crystal & space group & case & method & remark & result \\
\hline
beta-trisilicon tetranitride & - & Ge incorporated on the N sublattice, N site (3 × Si, 1.73–1.74 Å), q = -1 & DFT-r2SCAN & such values missed their lab check; the frozen core may make Si's shifts 10 to 20% too large & defect-induced change in the 2p binding energy of one silicon atom 1.9 Å from the center of the defect (initial-state model, relative to the perfect crystal) -1.38 eV; initial-state Si 2p core-level binding-energy shift relative to the perfect crystal (single atom 2.0 Å from the defect center, lower value of the 2 inequivalent sites at that distance) -1.38 eV; initial-state Si 2p core-level binding energy shift relative to the pristine crystal for an atom 2.0 Å from the defect center (higher value of 2 inequivalent site types at that distance) -1.19 eV; defect-induced change in the 2p binding energy of one silicon atom 3.0 Å from the center of the defect (initial-state model, relative to the perfect crystal) -0.33 eV; defect-induced change in the 2p binding energy of one silicon atom 3.6 Å from the center of the defect (initial-state model, relative to the perfect crystal) -0.27 eV; defect-induced change in the 2p binding energy of one silicon atom 4.3 Å from the center of the defect (initial-state model, relative to the perfect crystal) -0.64 eV \\
4H-carborundum & - & Ta interstitial defect, 4H polytype, charge state +3 & DFT-r2SCAN & such values missed their lab check; the frozen core may make Si's shifts 10 to 20% too large & defect-induced change in the 2p binding energy of one silicon atom 2.3 Å from the center of the defect (initial-state model, relative to the perfect crystal) 1.34 eV; Si 2p core-electron binding energy shift ΔCEBE referenced to defect-free bulk (initial-state model, mean of 2 atoms at a distance of 2.4 Å from the defect centre) 1.96 eV; Si 2p core-electron binding energy shift ΔCEBE referenced to defect-free bulk (initial-state model, mean of 2 atoms at a distance of 2.5 Å from the defect centre) 1.65 eV; defect-induced change in the 2p binding energy of one silicon atom 2.7 Å from the center of the defect (initial-state model, relative to the perfect crystal) 1.37 eV; Si 2p core-electron binding energy shift ΔCEBE referenced to defect-free bulk (initial-state model, mean of 2 atoms at a distance of 3.6 Å from the defect centre) 1.23 eV \\
alpha-quartz silicon(IV) oxide & P3$_{2}$21 & Ge incorporated on the Si sublattice paired with Ge incorporated on the Si sublattice, charge state 0 & DFT-r2SCAN & such values missed their lab check & defect-induced change in the 2p binding energy of one silicon atom 3.8 Å from the center of the defect (initial-state model, relative to the perfect crystal) -0.01 eV; defect-induced change in the 2p binding energy of one silicon atom 3.9 Å from the center of the defect (initial-state model, relative to the perfect crystal) 0.02 eV; defect-induced change in the 2p binding energy of one silicon atom 4.1 Å from the center of the defect (initial-state model, relative to the perfect crystal) -0.04 eV; defect-induced change in the 1s binding energy of one oxygen atom 4.4 Å from the center of the defect (initial-state model, relative to the perfect crystal) 0.05 eV; defect-induced change in the 2p binding energy of one silicon atom 4.5 Å from the center of the defect (initial-state model, relative to the perfect crystal) -0.03 eV; defect-induced change in the 1s binding energy of one oxygen atom 4.7 Å from the center of the defect (initial-state model, relative to the perfect crystal) 0.06 eV \\
hafnon (hafnium(IV) silicate) & - & Al incorporated on the Si sublattice, charge state -1 & DFT-r2SCAN & such values missed their lab check; the frozen core may make Si's shifts 10 to 20% too large & defect-induced change in the 2p binding energy of one silicon atom 3.6 Å from the center of the defect (initial-state model, relative to the perfect crystal) -0.27 eV \\
sinoite (disilicon dinitride oxide) & - & F incorporated on the O sublattice paired with P incorporated on the Si sublattice, charge state -2 & DFT-r2SCAN & such values missed their lab check; the frozen core may make Si's shifts 10 to 20% too large & defect-induced change in the 2p binding energy of one silicon atom 3.3 Å from the center of the defect (initial-state model, relative to the perfect crystal) -0.80 eV \\
zincblende SiGe & - & S incorporated on the Si sublattice, ordered alloy, q = 0 & DFT-r2SCAN & such values missed their lab check; one k-point can split like atoms by about 0.3 eV; the frozen core may make Si's shifts 10 to 20% too large & initial-state Si 2p core-level binding energy shift relative to the pristine crystal, averaged over 8 atoms at 3.9 Å from the defect center (lower value of 2 inequivalent site types at that distance) 0.05 eV; mean Si 2p BE shift vs. defect-free bulk in the initial-state approximation (3 atoms 3.9 Å from the defect centre, higher-valued of 2 groups at this distance) 0.10 eV \\
diamond cubic elemental silicon & - & Zn at a substitutional site paired with a F interstitial defect, charge state -1 & DFT-r2SCAN & such values missed their lab check; one k-point can split like atoms by about 0.3 eV; the frozen core may make Si's shifts 10 to 20% too large & defect-induced change in the 2p binding energy of one silicon atom 2.4 Å from the center of the defect (initial-state model, relative to the perfect crystal) -1.05 eV; initial-state Si 2p core-level binding-energy shift relative to the perfect crystal (single atom 2.6 Å from the defect center, lower value of the 2 inequivalent sites at that distance) -1.03 eV; initial-state Si 2p core-level binding energy shift relative to the pristine crystal for an atom 2.6 Å from the defect center (higher value of 2 inequivalent site types at that distance) 0.49 eV; defect-induced change in the 2p binding energy of one silicon atom 2.7 Å from the center of the defect (initial-state model, relative to the perfect crystal) -1.03 eV; Si 2p core-electron binding energy shift ΔCEBE referenced to defect-free bulk (initial-state model, mean of 2 atoms at a distance of 3.7 Å from the defect centre) -0.33 eV; initial-state Si 2p core-level binding energy shift relative to the pristine crystal, averaged over 2 atoms at 3.8 Å from the defect center (lower value of 2 inequivalent site types at that distance) -0.29 eV \\
zircon-type ZrSiO$_{4}$ & - & N incorporated on the O sublattice, charge state -1 & DFT-r2SCAN & such values missed their lab check; the frozen core may make Si's shifts 10 to 20% too large & defect-induced change in the 2p binding energy of one silicon atom 1.7 Å from the center of the defect (initial-state model, relative to the perfect crystal) -0.93 eV; defect-induced change in the 2p binding energy of one silicon atom 3.3 Å from the center of the defect (initial-state model, relative to the perfect crystal) -0.29 eV \\